Simulation summary

At the r2SCAN+rVV10 level, wurtzite GaN doped with Zr (6.25% of cation sites), charge-compensated by cation vacancies (2.08% of cation sites) (σ = 0, single SQS configuration, Ga44Zr3N48) shows a mean Bader charge of Ga of 1.66 e, a mean Bader charge of Zr of 2.32 e and a mean Bader charge of N of -1.67 e.
According to r2SCAN+rVV10//PBE0-D3(BJ), the gas-phase reaction SiH2(CH3)2 → C2H6 + SiH2 (remark: not checked against measurements) has a reaction enthalpy at 298 K of 295.0 kJ/mol.
At the ωB97M-V//ωB97X-D3(BJ) level, the metathesis reaction SiHCl3 + SiH3N(CH3)2 → SiHCl2N(CH3)2 + SiH3Cl in the gas phase (remark: not checked against measurements; part of the path wasn't followed, so the barrier may be higher) shows an activation enthalpy at 298 K (from separated reactants, singlet path) of 44.8 kJ/mol.
According to optB88-vdW//rev-vdW-DF2, CoCl2 on the mixed aluminum/cobalt-terminated CoAl (110) surface (remark: the same calculation in rev-vdW-DF2 missed its lab check) has an adsorption energy (negative if bound) of -2.95 eV and a formation energy (against Co(s), HCl(g) and H2(g)) of -1.67 eV.
At the rev-vdW-DF2 level, the reaction Ti(N(CH3)2)2Cl2* + Al(CH3)3* → Ti(N(CH3)2)2Cl* + Al(CH3)3Cl* on Al-terminated γ-TiAl(110) (remark: this method puts whole depositions too far uphill) shows a reaction energy (each species adsorbed separately) of 0.48 eV.
At the r2SCAN level, Pca21-phase HfO2 with silicon on 3.12% of its cation sites and charge-uncompensated vacancies on 1.56% of its O sites (stress-free, single Hf31SiO63 special quasirandom structure, collective polarization reversal through the nonpolar tetragonal intermediate) (remark: the same calculation in r2SCAN+rVV10 missed its lab check; real films switch at far lower fields) shows an intrinsic coercive field from the path's steepest slope (forward) of 12.7 MV/cm and an intrinsic coercive field from the path's steepest slope (backward) of 12.4 MV/cm.
According to ωB97M-V//ωB97X-D3(BJ), the gas-phase dissociative ionization e⁻ + CuMe → Cu + CH3⁺ + 2 e⁻ (remark: not checked against measurements) has a thermochemical threshold energy at 0 K of 12.18 eV.
According to PBEsol on r2SCAN+rVV10 geometries, a shorted capacitor of polar (Pca21) Hf0.5Zr0.5O2 (001) between Ir(110) electrodes (8 cation planes thick, ordered alloy, fcc Ir strained to fit the film, abrupt single-domain model, polarization counted from cubic fluorite, polarized from bottom to top, with one O moved from the film's outermost layer into the electrode at the top interface, one per 79 Å², neutral cell) (remark: not checked against measurements; an electrode reconstructed; the defect is spread over several sites; an unfinished lab check has two electrodes in the wrong order) has an energy to move that O into the electrode of 5.03 eV.